Measurements on ZnS (phase not stated) find a refractive index of 2.35 (at 589 nm, 293 K). Measurements on ZnS (wurtzite, P63mc) find a size of the birefringence of 0.004 (single crystal, at 1400 nm). Measurements on ZnS (zinc blende, F-43m) find an electronic permittivity of 5.1. Calculations on 4H-zinc monosulfide (starting from the P63mc structure) with PBE yield a lowest ω_opt(Γ) (< 0 if imaginary) of 55.68 cm⁻¹, a mean electronic dielectric constant ε∞ of 5.884, a directionally averaged long-wavelength refractive index of 2.426 and a double refraction (ne − no) of 0.010.
With PET-OMat-S (machine-learned potential), we obtain for orthorhombic YInAlN3 (Amm2, orthorhombic) a lowest ω_opt(Γ) (< 0 if imaginary) of -310.0 cm⁻¹.
Calculations on rhombohedral ScIn2GaO6 (R3, rhombohedral) with SevenNet-l3i5 (machine-learned potential) yield a lowest ω_opt(Γ) (< 0 if imaginary) of 135.3 cm⁻¹.
Calculations on cubic NiAuCuAl (F-43m, cubic) with EAM (force field) yield a lowest ω_opt(Γ) (< 0 if imaginary) of 123.8 cm⁻¹.
Calculations on CdI2-type stannic selenide (+1.5% uniaxial strain parallel to [11-20]) with MACE-MPA-0+D3(BJ) (machine-learned potential) yield a lowest ω_opt(Γ) (< 0 if imaginary) of 115.8 cm⁻¹.
With PBEsol, we obtain for trigonal Al4As3Bi (P3m1, trigonal) a lowest ω_opt(Γ) (< 0 if imaginary) of 32.19 cm⁻¹.
With PET-MAD-S 1.6 (machine-learned potential), we obtain for hexagonal W3AgS3 (P6_3/m, hexagonal) a lowest ω_opt(Γ) (< 0 if imaginary) of 32.64 cm⁻¹.
Calculations on monoclinic GaAlS3 (C2/m, monoclinic) with SevenNet-0 (machine-learned potential) yield a lowest ω_opt(Γ) (< 0 if imaginary) of 32.30 cm⁻¹.
With EAM (force field), we obtain for tetragonal TiWAl6 (P4/mmm, tetragonal) (-0.8% (001) biaxial strain) (remark: doubtful: it relaxed to a cell whose proportions differ from the given one's by over 8%) a lowest ω_opt(Γ) (< 0 if imaginary) of 86.75 cm⁻¹.
With PBE, we obtain for YBi2O4Cl (P4/mmm) (+0.75% uniaxial strain along [001]) a lowest ω_opt(Γ) (< 0 if imaginary) of 52.59 cm⁻¹, a mean electronic dielectric constant ε∞ of 5.455 and a directionally averaged long-wavelength refractive index of 2.336.
Calculations on orthorhombic CsGeI2Br (Pmmm, orthorhombic) (-1% (001) biaxial strain) with PET-OMAD-S (machine-learned potential) yield a lowest ω_opt(Γ) (< 0 if imaginary) of -76.47 cm⁻¹.
With PET-MAD-S 1.6 (machine-learned potential), we obtain for rhombohedral ordered In0.5Al0.5Sb (R3m, rhombohedral) (lattice parameters set to GaAlSb2 values) a lowest ω_opt(Γ) (< 0 if imaginary) of 25.49 cm⁻¹.
With PBEsol, we obtain for HfTiB4 (P6/mmm) (+3.6% uniaxial strain along [0001], other dimensions held) a lowest ω_opt(Γ) (< 0 if imaginary) of 210.4 cm⁻¹.
With PET-OMAD-S (machine-learned potential), we obtain for rhombohedral ZnSiSb2 (R3m, rhombohedral) a lowest ω_opt(Γ) (< 0 if imaginary) of 41.14 cm⁻¹.
With PBEsol, we obtain for RuPt (P4/mmm) (+1.6% biaxial strain in the (001) plane) a lowest ω_opt(Γ) (< 0 if imaginary) of 162.9 cm⁻¹.
Calculations on cubic ordered BaZr0.5Ti0.5O3 (Fm-3m, cubic) with PET-OMat-S+D3(BJ) (machine-learned potential) yield a lowest ω_opt(Γ) (< 0 if imaginary) of 114.3 cm⁻¹.